Simulation summary

diffusion of the Co vacancy along the coincidence interface of Si-terminated CoSi2(111) with N-terminated wurtzite AlN(000-1), matched at 9:13 surface cells, rotated by 13.9°, AlN strained by 0.7% and 0.7% | DFT-PBEsol (remark: the same calculation in r2SCAN missed its lab check; an idealized interface) | activation energy for migration along [-101] 2.31 eV | activation energy for migration along [1-21] 2.59 eV | excess migration barrier over bulk for the easiest direction -0.25 eV | migration barrier in the easiest direction minus the bulk's, plus the segregation energy -1.33 eV
diffusion of the Al vacancy along the coincidence interface of Al3Sc(111) with N-terminated WC-type TaN(0001), periodic interface cell with 1:4 surface cells, 0° between the lattices, TaN strain -1.6% × -1.6% | DFT-PBEsol (remark: the same calculation in r2SCAN missed its lab check; an idealized interface) | activation energy for migration along [10-1] 1.20 eV | activation energy for migration along [-12-1] 1.20 eV | excess migration barrier over bulk for the easiest direction 0.21 eV | migration barrier in the easiest direction minus the bulk's, plus the segregation energy -0.43 eV
Al8Mo3 in C2/m, No. 12, Mo vacancy (V(Mo)), cell_angle_beta 101 | RPBE (remark: the same calculation in r2SCAN missed its lab check on diffusion in compounds; a lower path may exist; uses lower magnetic states in which it wasn't relaxed; the path runs obliquely to this direction) | migration barrier along the a axis 4.08 eV | activation energy for diffusion along a (formation + migration), stoichiometric crystal at 300 °C 5.66 eV
TiSi2 (titanium disilicide) in Fddd, No. 70, Mo diffusion via vacancies, substitutional on the Ti site, paired with V_Ti, lattice parameters a < b < c | optB86b-vdW on r2SCAN geometries (remark: not checked against measurements; activation energies built on it missed their lab check) | barrier to long-range 3D migration 4.97 eV | energy of the highest solute–vacancy exchange transition state above the lowest-energy solute–vacancy pair 4.97 eV
Ni2Si in Pnma, Ni-Si divacancy | RPBE (remark: the same calculation in r2SCAN missed its lab check on diffusion in compounds; a lower path may exist) | migration energy along the c axis 0.91 eV | activation enthalpy for diffusion parallel to c, ΔHf + ΔHm, at stoichiometry and 300 °C 2.50 eV | Em (∥ c) from the lowest metastable minimum on the path 0.85 eV
diamond (carbon), Ni(i) diffusion, path: the lowest for long-range travel, charge 0 | hybrid DFT (HSE06) | migration energy barrier 0.43 eV
4H-silicon carbide in P63mc, No. 186, vacancy-assisted diffusion of substitutional Sb on Si sites, path: the lowest for long-range travel, charge -2 | DFT-PBEsol (remark: not checked against measurements) | migration energy barrier 2.32 eV
Ti2CN in I41/amd, Si migration by the interstitial mechanism, an ordered alloy | optB86b-vdW on r2SCAN geometries (remark: not checked against measurements) | Em along [100] 1.41 eV | barrier to long-range 3D migration 2.51 eV | solution energy at the highest saddle point, relative to bulk Si 8.26 eV
TaC (tantalum carbide) in Fm-3m, No. 225, Zn diffusion via vacancies, C-site substitutional–vacancy pair, vacancy also on the C site | PBEsol on r2SCAN geometries (remark: not checked against measurements; activation energies built on it missed their lab check) | barrier to long-range 3D migration 3.10 eV | energy of the highest solute–vacancy exchange transition state above the lowest-energy solute–vacancy pair 3.10 eV
Al adatom on Al/Mo-terminated A15 Mo3Al(100), most stable bulk-truncated termination | DFT-PBEsol (remark: the same calculation in r2SCAN missed its lab check on pure metals' adatoms; this ideal face wouldn't be stable in equilibrium) | diffusion barrier along the slower of two orthogonal surface directions 1.37 eV | migration energy barrier ΔEm for the faster of two perpendicular axes in the surface plane 1.18 eV
wurtzite ZnO in P63mc, Si migration by the vacancy mechanism, path: the lowest for long-range travel within one plane, on Zn's site, paired with a vacancy of Zn, charge 0 | DFT (r2SCAN) (remark: not checked against measurements) | migration energy barrier 2.57 eV
Zr atom adsorbed on the Al/Zr-terminated (110) surface of L1_2 Zr3Al, most stable bulk-truncated termination | DFT-PBEsol (remark: the same calculation in r2SCAN missed its lab check on pure metals' adatoms; its lowest form is Zr on Al's site plus Al adatom; this ideal face wouldn't be stable in equilibrium) | Em (∥ [001]) 1.67 eV | activation energy Q for [001] diffusion, formation plus migration, at exact stoichiometry and 300 °C 1.93 eV | barrier height for diffusion in the [001] direction (lowest metastable state on the path taken as zero) 1.48 eV | saddle-point energy Esp for jumps parallel to [001], measured from the unreconstructed defect 1.46 eV | Em (⊥ [001]) 0.64 eV | Arrhenius activation energy for diffusion (formation + migration) at right angles to [001], stoichiometric material at 300 °C 0.91 eV